Simulation summary

Calculations on the (110) surface of Sc2NiAl in P4/mmm (11.3 Å film) with PBEsol yield a computed energy band gap of 0.0 eV.
With HSEsol, we obtain for Ac4Cu2Ag2O4SeS3 in Fmm2 a computed energy band gap of 2.2 eV.
Calculations on W2VMoS2Te5Se in P1 with HSE06+D3(BJ) yield a computed energy band gap of 0.0 eV.
With HSE06, we obtain for the (100) surface of KNOF2 in Pnma (t_film = 6.9 Å) a computed energy band gap of 5.1 eV.
With rMS-RPBEl, we obtain for the (0001) surface of Zn2Al3 in P-3m1 (t_film = 11.5 Å) a computed energy band gap of 0.0 eV.
Calculations on the (010) surface of YbH2O2Cl in P2_1/m (t_film = 7.0 Å) with HSE06 (remark: doubtful; 4f levels left out) yield a computed energy band gap of 6.0 eV.
With HISS, we obtain for the (100) surface of Co2Ge3O8 in C2/m (t_film = 9.5 Å) a computed energy band gap of 4.9 eV.
With BEEF-vdW, we obtain for WVS4 in Pmma a computed energy band gap of 0.0 eV.
With HSE12, we obtain for W2AlInO8 in Cm a computed energy band gap of 2.4 eV.
Calculations on the (100) surface of Pb5Se2Te3 in Immm (t_film = 4.4 Å) with HISS (remark: doubtful: the cells may differ in a second way, such as a distortion that only some of them made, so their differences needn't come from the stated change) yield a computed energy band gap of 1.7 eV.
With HSE06, we obtain for the (101) surface of Zr5RuFe4 in P4/mmm (t_film = 12.4 Å) a computed energy band gap of 0.0 eV.
Calculations on the (100) surface of Rb2PdP2 in Cmcm (t_film = 6.5 Å) with HSE06 yield a computed energy band gap of 1.0 eV.
With GAM, we obtain for Nb2VMo in Fm-3m a computed energy band gap of 0.0 eV.
With vdW-DF2, we obtain for a (10-10)-oriented film of LaNi2Ga (thickness ≈ 11 Å, indices referred to the ordered cell, Lu substituted for the outermost La) a computed energy band gap of 0.0 eV.
With HISS, we obtain for the (101) surface of TiRu5Si4 in P4/mmm (t_film = 8.6 Å) a computed energy band gap of 0.0 eV.
Calculations on the (11-20) surface of CsScCdBr6 in P312 (t_film = 3.5 Å) with HISS yield a computed energy band gap of 5.1 eV.